With r²SCAN+rVV10, we obtain for C14H16Cl2GaNP2S2 [P-1, no. 2] a Bader volume averaged over N sites of 19.3 Å³, a Bader volume averaged over H sites of 6.7 Å³, a Bader volume averaged over Ga sites of 11.6 Å³, a Bader volume averaged over C sites of 12.0 Å³, a Bader volume averaged over P sites of 6.2 Å³ and a Bader volume averaged over S sites of 32.2 Å³.